First-principles data

Calculations on Ni$_{2}$HfAl in P6$_{3}$/mmc with DFT (r2SCAN) yield a permittivity at 633 nm (ε1) of 4.0 and a permittivity at 633 nm (ε2) of 13.